Simulation summary

| crystal | case | theory | remark | harmonic wavenumber (intensity-weighted mean) [cm-1] |
|---|---|---|---|---|
| hydroxylated (101) face of α-cristobalite SiO2 with 4.9 OH nm⁻² present as single silanols | band of the bend of OH bonded to Si (mixed with the Si-O stretch of OH bonded to Si; 2 modes per cell) at the reacting site before the step O-SiMe3* + InMe3 → O-InMe2* + SiMe4 (earlier: SiMe3(NMe2) binds at O-H and loses NMe2 as HNMe2), 1.6 nm² per periodic cell | rev-vdW-DF2 | such values missed their lab check in r2SCAN+rVV10 | 879 |